Calculated properties

Formula  Symmetry  Theory  E_form [eV atom⁻¹]  observed
triclinic CaFeO3 (calcium iron oxide)  P-1  r²SCAN+U  -2.14  -
orthorhombic Sm3FeO6 (samarium iron oxide)  Cmc21  r²SCAN+U  -3.32  -
cubic Cs4TiS4 (cesium titanium sulfide)  P-43m  DFT-PBE  -1.29  -
Ba2LaPaO6  Fm-3m  DFT-HSE06  -3.34  -
cubic Li-Pd compound Li7Pd  Fm-3m  DFT-r2SCAN  -0.09  -
tetragonal Tl2CaThTe4 (thallium calcium thorium telluride)  I-42m  r²SCAN+rVV10  -0.96  -
tetragonal La-Mg-Zn compound La4MgZn5  P4/m  DFT-PBE  -0.26  -
tetragonal RaBaZr2O6 (radium barium zirconium oxide)  P4/mmm  DFT-r2SCAN  -3.56  -
K2Ag4Cr3O12  P1  r²SCAN+U  -1.42  -
orthorhombic KCuO (potassium copper oxide)  Cmcm  DFT-HSE06  -1.00  -
Fe3Co4Ga  Im-3m  DFT-PBE  -0.12  -
triclinic ZrCl3 (zirconium chloride)  P-1  r²SCAN+D4  -2.07  ZrCl3 (trigonal, P-3m1): formation enthalpy -714.2 kJ/mol, or -1.851 eV/atom (298 K)
orthorhombic BePO2F3  Ima2  DFT-r2SCAN  -2.91  -
tetragonal Na2H(OH)  P42/m  DFT-PBE  -0.84  -
hexagonal Hf-Ti-Cu compound Hf2Ti2Cu3  P6/mmm  DFT-r2SCAN  -0.10  -
orthorhombic La-Au-In compound LaAuIn2  Cmcm  DFT-PBE  -0.59  -
orthorhombic C3H6S3  Pmn21  r²SCAN+D4  -0.06  -
cubic Cu3S2 (copper sulfide)  F-43m  DFT-r2SCAN  -0.25  -
monoclinic SrMn(PO4)2  C2/c  r²SCAN+U  -2.62  -
rock-salt RbF  Fm-3m  r²SCAN+U  -2.88  formation enthalpy -549 kJ/mol (298 K)
alpha-LiMgN  F-43m  DFT-HSE06  -0.67  -
hexagonal Zr5GaSb3 (zirconium gallium antimonide)  P63/mcm  DFT-r2SCAN  -0.87  -
BPH2F6  P1  r²SCAN+D4  -2.24  -
Ni3Sb4O6F6  I-43m  r²SCAN+U  -1.90  -
orthorhombic MnPd2F6 (manganese palladium fluoride)  Pnnm  r²SCAN+U  -1.94  -
tetragonal MnPt3Ge (manganese platinum germanide)  P4/nmm  DFT-PBE  -0.41  -
pyrochlore Lu2Rh2O7  -  DFT-r2SCAN  -2.29  -
CsAu5S4  P2/m  HSEsol  -0.29  -
Pb5O4S  P4/nmm  r²SCAN+rVV10  -1.13  -
cubic Cs2MgSi4 (cesium magnesium silicide)  F-43m  DFT-r2SCAN  -0.12  -
Nb3Si  Pnma  DFT-r2SCAN  -0.42  -
rhombohedral Sb3AsTe3  R3m  r²SCAN+rVV10  -0.07  -